S5SeSn3, freestanding sheet | MACE-MPA-0 (machine-learned potential) (remark: doubtful: the cell and its end members may not have kept one structure) | energy of mixing from SnSe2 and SnS2 as such sheets: 0.707 meV/atom